First-principles data

When the potassium lanthanum selenide KLaSe2 in R-3m (temperature: 300) is calculated with Boltzmann equation in r2SCAN+rVV10, the mean lattice thermal conductivity in r2SCAN with dispersion forces at 300 K is 4.50 W/(m K), the lattice thermal conductivity in its worst direction at 300 K by the Boltzmann equation in r2SCAN is 2.11 W/(m K), the ratio of the best direction's lattice thermal conductivity to the worst's at 300 K by the Boltzmann equation in r2SCAN is 2.72, the mean width of the phonons, as a share of their frequency, at 300 K by the Boltzmann equation in r2SCAN is 1.1 % and the share of the lattice thermal conductivity that is tunnelling between modes at 300 K by the Boltzmann equation in r2SCAN is 2 %.
When the francium cadmium phosphide Fr4CdP2 in R-3m (temperature: 300) is calculated with Boltzmann equation in r2SCAN+rVV10, the mean lattice thermal conductivity in r2SCAN with dispersion forces at 300 K is 0.54 W/(m K).
When Ba4OBr6 in P63mc (temperature: 300) is calculated with Boltzmann equation in r2SCAN+rVV10, the mean lattice thermal conductivity in r2SCAN with dispersion forces at 300 K is 0.72 W/(m K), the lattice thermal conductivity in its worst direction at 300 K by the Boltzmann equation in r2SCAN is 0.69 W/(m K), the ratio of the best direction's lattice thermal conductivity to the worst's at 300 K by the Boltzmann equation in r2SCAN is 1.06, the mean width of the phonons, as a share of their frequency, at 300 K by the Boltzmann equation in r2SCAN is 2.7 % and the share of the lattice thermal conductivity that is tunnelling between modes at 300 K by the Boltzmann equation in r2SCAN is 23 %.
We ran Boltzmann equation in r2SCAN+rVV10 on the copper scandium sulfide CuScS2 in P3m1 (temperature: 300) and found that its mean lattice thermal conductivity in r2SCAN with dispersion forces at 300 K is 4.90 W/(m K).
When LaSe2 in P21/c is calculated with Boltzmann equation in r2SCAN+rVV10, the mean lattice thermal conductivity in r2SCAN with dispersion forces at 300 K is 2.60 W/(m K), the lattice thermal conductivity in its worst direction at 300 K by the Boltzmann equation in r2SCAN is 2.32 W/(m K), the share of the lattice thermal conductivity that is tunnelling between modes at 300 K by the Boltzmann equation in r2SCAN is 6 %, the mean width of the phonons, as a share of their frequency, at 300 K by the Boltzmann equation in r2SCAN is 1.3 % and the ratio of the best direction's lattice thermal conductivity to the worst's at 300 K by the Boltzmann equation in r2SCAN is 1.16.
When the lanthanum copper selenide LaCuSe2 in P21/c (temperature: 300) is calculated with Boltzmann equation in r2SCAN+rVV10, the mean lattice thermal conductivity in r2SCAN with dispersion forces at 300 K is 1.60 W/(m K), the lattice thermal conductivity in its worst direction at 300 K by the Boltzmann equation in r2SCAN is 1.39 W/(m K), the ratio of the best direction's lattice thermal conductivity to the worst's at 300 K by the Boltzmann equation in r2SCAN is 1.30, the mean width of the phonons, as a share of their frequency, at 300 K by the Boltzmann equation in r2SCAN is 4.9 % and the share of the lattice thermal conductivity that is tunnelling between modes at 300 K by the Boltzmann equation in r2SCAN is 14 %.
We ran Boltzmann equation in r2SCAN+rVV10 on antiperovskite Mg3BiN (temperature: 300) and found that its mean lattice thermal conductivity in r2SCAN with dispersion forces at 300 K is 6.97 W/(m K), its lattice thermal conductivity in its worst direction at 300 K by the Boltzmann equation in r2SCAN is 6.97 W/(m K), its ratio of the best direction's lattice thermal conductivity to the worst's at 300 K by the Boltzmann equation in r2SCAN is 1.00, its mean width of the phonons, as a share of their frequency, at 300 K by the Boltzmann equation in r2SCAN is 1.8 % and its share of the lattice thermal conductivity that is tunnelling between modes at 300 K by the Boltzmann equation in r2SCAN is 4 %.
When CsK4SbTe in P4/mmm (temperature: 300) is calculated with Boltzmann equation in r2SCAN+rVV10, the mean lattice thermal conductivity in r2SCAN with dispersion forces at 300 K is 0.65 W/(m K).
We ran Boltzmann equation in r2SCAN+rVV10 on antiperovskite Sr3SbN in Pm-3m and found that its mean lattice thermal conductivity in r2SCAN with dispersion forces at 300 K is 2.75 W/(m K), its lattice thermal conductivity in its worst direction at 300 K by the Boltzmann equation in r2SCAN is 2.75 W/(m K), its share of the lattice thermal conductivity that is tunnelling between modes at 300 K by the Boltzmann equation in r2SCAN is 7 %, its mean width of the phonons, as a share of their frequency, at 300 K by the Boltzmann equation in r2SCAN is 3.5 % and its ratio of the best direction's lattice thermal conductivity to the worst's at 300 K by the Boltzmann equation in r2SCAN is 1.00.